Computed values

compound & space group & case & theory & remark & mean electron effective mass [electron masses] \\
\hline
CdZn5S3Se3 & #8 & biaxially strained by -1.5% in the (100) plane & LDA & - & 0.12 \\
Lu2TaNbO8 & #3 & [100] axis strained uniaxially by -2.25% & PBE & doubtful & 2.69 \\
Pb2SnI6 & #156 & biaxially strained by +1.5% in the (0001) plane & rev-vdW-DF2 & - & 0.35 \\
In2SiO5 & #62 & - & PBE & - & 0.30 \\
AlBN2 & #115 & biaxially strained by -1% in the (110) plane & PBE & - & 0.43 \\
MgZnSe2 & #166 & [0001] axis strained uniaxially by -2% & WC & doubtful: the gap is so narrow that the bands may be inverted & 0.21 \\
AlGaB2N4 & #38 & - & r2SCAN & doubtful & 0.47 \\
SnGeSi4N8 & #6 & +2.4% equibiaxial strain in (001), other strain components zero & GFN1-xTB (tight binding) & - & 1.28 \\
Sr4SSe3 & #166 & [11-20] axis strained uniaxially by -1% & PBE & doubtful & 0.40 \\
Zn2SnSiO6 & #146 & - & PBE & - & 0.26 \\
TaNbN2 & #5 & - & revTPSS & doubtful & 0.48 \\
cubic PbZrO3 & Pm-3m & - & PW91 & - & 0.28 \\
ZrMoO5 & Pmn21 & - & PBE & - & 1.08 \\
CSiO4 & F-43m & - & PBE & - & 0.62 \\
Ba3HfSn2O9 & #65 & - & PBEsol & - & 0.28 \\
In2GaAlS5O & #8 & [010] axis strained uniaxially by -1.2% & r2SCAN & - & 0.20 \\
α-B2O3 & - & - & GLLB-SC & doubtful & 1.75 \\
HfSi2N4 & #74 & at the lattice parameters of GeSi2N4 & PBEsol & - & 0.31 \\
As & - & 2D slab, uniaxial strain of +1% in the sheet plane, transverse to the shortest primitive vector & LDA & doubtful: the gap is so narrow that the bands may be inverted & 0.39 \\
ZrSnHf2Si4O16 & #71 & -3.6% equibiaxial strain in (001), other strain components zero & r2SCAN+D3(BJ)-ATM & - & 0.80 \\
SrAl2HfO6 & #164 & - & PBE & - & 1.39 \\
CdZnSn2O6 & #146 & - & PBEsol & - & 0.16 \\
YPb2TaO6 & #38 & [010] axis strained uniaxially by +4.5% & PBE & - & 0.47 \\
In7P6As & #160 & - & PBE+D3(BJ) & - & 0.04 \\